First-principles data

Task: estimate the DFT-r2SCAN result for Sr2CuIn3 (Cm).
Answer: electron-phonon coupling constant λ 0.623 and electron mean free path at room temperature 4.716 nm

Task: estimate the DFT-r2SCAN result for CoRuTaZn (#216) (remark: doubtful).
Answer: electron-phonon coupling constant λ 0.035 and electron mean free path at room temperature 52.19 nm

Task: estimate the DFT-PBEsol result for bcc Ta.
Answer: electron-phonon coupling constant λ 0.947 and electron mean free path at room temperature 3.668 nm
In the lab, Ta (Im-3m) shows an electron–phonon coupling constant of 0.65.

Q: What does DFT-r2SCAN give for Ta₂W₃Zr (#10) (lattice parameters set to TiTa₂W₃ values)?
A: The electron-phonon coupling constant λ is 0.744 and the electron mean free path at room temperature is 5.215 nm.

Q: What does DFT-PBEsol give for B19 MoPt?
A: The electron-phonon coupling constant λ is 0.508 and the electron mean free path at room temperature is 5.456 nm.

Q: What does DFT-PBEsol give for Y2Ni2Si (Immm) (on the lattice of Sc2Ni2Si)?
A: The electron-phonon coupling constant λ is 0.335 and the electron mean free path at room temperature is 5.807 nm.

Task: estimate the DFT-r2SCAN result for IrRh (#59).
Answer: electron-phonon coupling constant λ 0.424 and electron mean free path at room temperature 7.044 nm

Q: What does DFT-PBEsol give for trigonal BaSi2 (P-3m1) (-0.75% biaxial strain in the (11-20) plane)?
A: The electron-phonon coupling constant λ is 0.427 and the electron mean free path at room temperature is 7.732 nm.

Q: What does DFT-PBEsol give for ordered Hf₀.₇₅Ti₀.₂₅N (#65)?
A: The electron-phonon coupling constant λ is 0.730 and the electron mean free path at room temperature is 4.544 nm.

Q: What does DFT-r2SCAN give for CNbTa (#11)?
A: The electron-phonon coupling constant λ is 0.203 and the electron mean free path at room temperature is 14.75 nm.

Q: What does DFT-r2SCAN give for Ge₂IrRu (#26)?
A: The electron-phonon coupling constant λ is 0.369 and the electron mean free path at room temperature is 4.698 nm.

Q: What does DFT-r2SCAN give for B1 CTa ([001]–[110] shear strain: +2.25%) (remark: doubtful)?
A: The electron-phonon coupling constant λ is 0.982 and the electron mean free path at room temperature is 3.614 nm.
Measurements on unstrained CTa (Fm-3m) find an electron–phonon coupling constant of 0.62.

Task: estimate the DFT-r2SCAN result for CuInPd (#12).
Answer: electron-phonon coupling constant λ 0.394 and electron mean free path at room temperature 10.41 nm

Q: What does DFT-r2SCAN give for InMgZr₂ (#47)?
A: The electron-phonon coupling constant λ is 0.312 and the electron mean free path at room temperature is 6.744 nm.

Q: What does DFT-r2SCAN give for Ag₃Al (#221)?
A: The electron-phonon coupling constant λ is 0.395 and the electron mean free path at room temperature is 14.70 nm.

Task: estimate the DFT-PBEsol result for WMoAl2 (Pm) (on the lattice of WMoNi2).
Answer: electron-phonon coupling constant λ 0.370 and electron mean free path at room temperature 8.511 nm

Q: What does DFT-r2SCAN give for CuLa₂Ni₂ (#71)?
A: The electron-phonon coupling constant λ is 0.902 and the electron mean free path at room temperature is 1.922 nm.

Q: What does DFT-r2SCAN give for CN₂Nb₂Ta (#38)?
A: The electron-phonon coupling constant λ is 0.342 and the electron mean free path at room temperature is 5.617 nm.

Q: What does DFT-r2SCAN give for ordered Hf₀.₅Ti₀.₅C (#59) (lattice parameters set to HfZrC₂ values)?
A: The electron-phonon coupling constant λ is 0.398 and the electron mean free path at room temperature is 8.466 nm.

Task: estimate the DFT-PBEsol result for Ag₂CaIn (#225) (lattice parameters set to YAg₂In values).
Answer: electron-phonon coupling constant λ 0.624 and electron mean free path at room temperature 6.944 nm

Q: What does DFT-PBEsol give for W3Nb (Pm-3n)?
A: The electron-phonon coupling constant λ is 0.696 and the electron mean free path at room temperature is 3.828 nm.

Q: What does DFT-r2SCAN give for Al₃Ru₄W (#47)?
A: The electron-phonon coupling constant λ is 0.263 and the electron mean free path at room temperature is 11.32 nm.

Task: estimate the DFT-r2SCAN result for Ag₂Ca₃Cu (#65).
Answer: electron-phonon coupling constant λ 0.421 and electron mean free path at room temperature 8.004 nm

Q: What does DFT-r2SCAN give for Mo₇Ta (#229)?
A: The electron-phonon coupling constant λ is 0.309 and the electron mean free path at room temperature is 16.87 nm.